spinel Rh2CdO4 was studied in HSEsol, where its V/N equals 11.7 Å³ per atom.

stannite-type ZnCu2GeTe4 was studied in PBEsol, where its B0 equals 56 GPa.